CaIrO3 (calcium iridium oxide) [No. 63], isolated Au solute atom by r²SCAN (remark: it replaces Ir; with a chemical potential of -0.12 eV for the replaced atom) -> E_sol relative to the pure solute element 2.83 eV
LaMgSi2 [I41/amd], (001) surface, ending in 2 Mg over Si and, on the other side, ending in Si over La by r²SCAN -> averaged surface energy E_surf 1.11 J/m², directionally averaged mean tensile surface stress f 1.7 N/m